DFT results

We ran HSE06 on r²SCAN+rVV10 geometries on polar orthorhombic (Pca21) HfO2 ((111) film, -1% epitaxial strain) (remark: not checked against measurements) and found that its calculated bandgap energy is 6.16 eV.
We ran r2SCAN on heavily doped GaAs (F-43m) with 3.12% substitution of As by Te ([Te] = 6.9×10²⁰ cm⁻³) (non-SOC calculation, ordered array of neutral impurities, host at its undoped r2SCAN lattice constants) (remark: the same calculation in HSE06 missed its lab check) and found that its shift of the absorption onset to higher energy on filling the rigid bands of the undoped host with as many electrons is 0.798 eV, its optical mass m_opt of the unperturbed host bands filled to the same electron concentration is 0.198 m0 and its unscreened plasma energy of the undoped host in the rigid-band approximation at the same electron concentration is 2.19 eV.
We ran B3LYP-D4/C-PCM with no outer waters on aqueous [VOF5]²⁻ (octahedral, singlet) and found that its zero-point energy (ZPE) is 33.5 kJ/mol and its ligancy of V is 6.
When the gas-phase reaction MoCl4(OiPr) → MoCl4 + OiPr is calculated with a collision-limit estimate on PBE0-D3(BJ) (remark: not checked against measurements), the upper bound on log10(k∞/s⁻¹) at 200 °C is -6.1, the upper bound on log10(k∞/s⁻¹) at 300 °C is -1.7 and the upper bound on log10(k∞/s⁻¹) at 400 °C is 1.3.
When a single ruthenium adatom on a bare TiN(100) surface (before reaction with the surface) is calculated with RPBE (remark: the same calculation in r2SCAN+rVV10 missed its lab check), the energy required to remove the adatom from the surface to vacuum as a free atom is 3.14 eV.
We ran r2SCAN on InP (F-43m) with C on 6.25% of the P sites (1.2×10²¹ cm⁻³) (periodic array of neutral dopants, at the undoped r2SCAN+rVV10 lattice, no spin-orbit coupling) (remark: the same calculation in HSE06 missed its lab check) and found that its Burstein–Moss shift of the undoped host at the same hole concentration in the rigid-band approximation is 0.519 eV, its optical mass m_opt of the pristine host in the rigid-band approximation (RBA) at equivalent hole doping is 0.540 m0 and its unscreened plasma frequency ħω_p (rigid-band model of the undoped host, same hole density) is 1.77 eV.
When a Fe interstitial defect in α-quartz silicon(IV) oxide (P3221, no. 154) (total magnetic moment 3 μB for q = -1 and 2 μB for q = -2, metastable configuration at q = -1) is calculated with HISS (remark: such values missed their lab check), the reorganisation energy λ for q = -1, starting at the q = -2 equilibrium geometry is 1.40 eV, the S_HR in charge state -1, from the geometry of charge state -2 is 53, the ħω_eff, charge state q = -1, along the -1/-2 configuration coordinate is 21 meV, the reorganisation energy λ for q = -2, starting at the q = -1 equilibrium geometry is 1.54 eV, the S_HR in charge state -2, from the geometry of charge state -1 is 63 and the ħω_eff, charge state q = -2, along the -1/-2 configuration coordinate is 20 meV.
We ran LAK on r²SCAN geometries on an O atom (of a hydroxyl; neighbours In at 2.12 Å (which has 5 O), In at 2.14 Å (5 O); H at 0.981 Å; 0.98 Å from the defect) at interstitial H (charge +1; as a hydroxyl; nearest metals In at 2.6 Å, In at 2.7 Å, In at 2.7 Å, Zn at 2.9 Å and Ga at 3.0 Å) in amorphous phase of In-Ga-Zn-O with 3:1:2 cation stoichiometry (remark: such values missed their lab check; a learned potential made the glass; the structure isn't a minimum in HSE06) and found that its ¹⁷O quadrupolar coupling constant C_Q is 6.19 MHz and its quadrupolar asymmetry parameter η_Q is 0.74.
We ran HISS + transition-state theory with r²SCAN prefactors on the H2 interstitial in melt-quenched amorphous InGaZnO4 (quench rate: 270 K/ps) (mean over near-void sites) (remark: a learned potential made the glass; not checked against measurements) and found that its decimal logarithm of the per-second rate of the lowest-barrier step from H2 to a metal-bonded H plus a hydroxyl group at 100 °C, charge 0 is 4.8, its decimal logarithm of the per-second rate of the lowest-barrier step from H2 to a metal-bonded H plus a hydroxyl group at 250 °C, charge 0 is 6.8 and its decimal logarithm of the per-second rate of the lowest-barrier step from H2 to a metal-bonded H plus a hydroxyl group at 400 °C, charge 0 is 7.9.
We ran ωB97X-D3(BJ) on an intermediate of the gas-phase reaction Ru(C2H5)Cp(CO)2 + SiCl(OSiH3)3 → RuCpCl(CO)2 + Si(OSiH3)3(CH2CH3) (singlet, whose only reacting bonds are the old Ru-C and the new Si-C; second reactant: a molecular model of a chloride; surface modeled: silica) and found that its entropy relative to the separated reactants at 298 K and 1 bar is -232.5 J/(mol K), its length of the additional H-Cl bond between the two reactants is 2.33 Å, its H-Cl Mayer bond order (extra bond between the reactants) is 0.15 and its sum of Hirshfeld charges on the atoms of the first reactant is 0.57 e.
We ran RPBE//rev-vdW-DF2 on the elementary step RhCl(CO)2* → Rh(CO)2* + Cl* at the Al/Rh-terminated (110) surface of RhAl (remark: it probably has a faster way to split; no saddle was found on the path) and found that its ΔE_max of the proposed path vs. adsorbed reactant is 0.09 eV and its highest energy on the proposed pathway, relative to the vapour-phase reactant is -1.77 eV.
When gaseous Te(vinyl)2 (name: divinyltellurium) is calculated with binary-encounter-Bethe (BEB) theory on Hartree-Fock orbitals with an ωB97M-V threshold (remark: not checked against measurements), the total electron impact ionisation cross-section at 8 eV is 0.0849 Å², the total electron impact ionisation cross-section at 10 eV is 0.811 Å², the total electron impact ionisation cross-section at 12 eV is 1.83 Å², the total electron impact ionisation cross-section at 15 eV is 3.90 Å², the total electron impact ionisation cross-section at 20 eV is 7.03 Å² and the total electron impact ionisation cross-section at 30 eV is 11.4 Å².
We ran HSE06 on r²SCAN+rVV10 geometries on layered hexagonal (held flat) GaN (stress-free) (remark: not checked against measurements) and found that its energy above the wurtzite phase is 489.7 meV per formula unit.
We ran ωB97M-V//ωB97X-D3(BJ) on the reactant complex of the gas-phase abstraction Al(CH3CH(CH3)O)(CH3)2 + CH3 → Al(CH3C(CH3)O)(CH3)2 + CH4 (total electron spin 1/2) (remark: not checked against measurements) and found that its ΔH(298 K) relative to separated reactants is -22.8 kJ/mol.
We ran r²SCAN+rVV10 on the reaction Si-H* + TaCl5 → Si-TaCl4* + HCl (ligand exchange on a hydrogen-ended surface) on Si(100)-2×1 fully terminated by H–Si–Si–H dimers (slab area 1.18 nm² per cell) (remark: its k-points omit Γ, so the gap may be too wide) and found that its position of the reacted slab's lowest empty electronic state relative to E_vac after release of any product gas is -4.09 eV.
We ran CCSD(T)//ωB97X-D3(BJ) on the gas-phase dissociative ionization e⁻ + Ta(O)Me2 → TaMe2⁺ + O + 2 e⁻ (remark: not checked against measurements) and found that its E_th (thermochemical, 0 K) is 15.02 eV.
We ran PBEsol on polar o-ZrO2 co-doped with cation-site Nb (3.12%) and anion-site N (1.56%) (unstressed, a single quasi-random Zr31NbO63N supercell, uniform P reversal in which polar and spacer layers trade places) (remark: not checked against measurements) and found that its ΔE between final and initial polarization states, E_final − E_initial, with dopants kept on their original sites is 3.1 meV per formula unit and its switched charge density along c divided by two (P_s) is 54.9 μC/cm2.
When the reaction O-H* + MoOF4 → O-MoF4(OH)* on Cu native-oxide surrogate, Cu2O(100) with 5.6 bridging OH per square nanometer (1.43 nm² slab cell, gas phase at 10 Pa) is calculated with transition-state theory on HSE06-D3(BJ)//r²SCAN+rVV10 (remark: r2SCAN+rVV10 missed its lab check on sticking probabilities; an electron probably moves on adsorption; its electronic state is in doubt; with estimated vibrations), the log10 of the first-order rate constant for reaction of the adsorbed species, in s⁻¹, at 250 °C is 0.8.
When the gas-phase reaction SnCl2(NMe2)2 → SnCl(NMe2)2 + Cl is calculated with a collision-limit estimate on ωB97M-V//PBE0-D3(BJ) (remark: not checked against measurements), the upper bound on log10(k∞/s⁻¹) at 200 °C is -22.5, the upper bound on log10(k∞/s⁻¹) at 300 °C is -15.4 and the upper bound on log10(k∞/s⁻¹) at 400 °C is -10.5.
When the reaction O-H* + Hf(NMe2)4 → O-Hf(NMe2)3* + HNMe2 (Hf(NMe2)4 = tetrakis(dimethylamido)hafnium) at a full inhibitor layer of butanethiol (bound by BuSH + OH* → C4H9S* + H2O; 2.7 per nm²) on amorphous TiO2 with 4.1 OH per nm² (1.46 nm² cell, gas at 10 Pa) is calculated with transition-state theory on optB88-vdW//r²SCAN+rVV10 (remark: not checked against measurements; a lower path may exist; a surface atom is drawn up, over an unknown barrier; from a constrained structure, not a true saddle; one patch of a glass that a learned potential made; the top may be a constrained point on the way into the layer; with estimated vibrations), the lg(r_net / s⁻¹) per site, competing pathways excluded, T = 150 °C is -1.2, the lg(r_net / s⁻¹) per site, competing pathways excluded, T = 250 °C is 1.1 and the lg(r_net / s⁻¹) per site, competing pathways excluded, T = 350 °C is 0.2.
When an ordered monolayer of the phosphonic acid C4H11O3P (R-PO(OH)2 → RPO3* + H2, R = butyl) on bare Co(0001) (3.17 molecules per nm², 1 per cell) is calculated with r²SCAN+rVV10 on rev-vdW-DF2 geometries (remark: this kind of calculation missed its lab check; such changes were mostly too negative), the work function shift ΔΦ on coating is -1.39 eV.
We ran ωB97M-V//ωB97X-D3(BJ) on the gas-phase ion-pair formation e⁻ + CuCl(NCMe) → Cu(NCMe)⁺ + Cl⁻ + e⁻ (NCMe: acetonitrile) (remark: not checked against measurements) and found that its E_th (thermochemical, 0 K) is 6.93 eV.
We ran scalar-relativistic MP2 on a pair of neutral Cu and Br atoms in vacuum (lowest electronic state found, relative to the separated-atom limit) (remark: not checked against measurements) and found that its E_int at R = 0.25 Å is 10339.3 eV, its E_int at R = 0.8 Å is 294.5 eV, its E_int at R = 0.9 Å is 168.5 eV, its E_int at R = 1 Å is 99.66 eV, its E_int at R = 1.1 Å is 60.18 eV and its E_int at R = 1.2 Å is 36.35 eV.
We ran rev-vdW-DF2 on the reaction SiH2Cl2* → SiH2Cl* + Cl* on Co/Si-terminated CoSi(100) precovered with 8.5 Cl per nm² (cell cross-section 1.17 nm^2) (remark: this method missed its lab check on clean surfaces' barriers; the surface itself rearranges; the layer rearranges into a higher form than its reference, and a lower one may exist) and found that its reverse barrier height, E_b,rev, from products at infinite separation on the surface is 1.08 eV.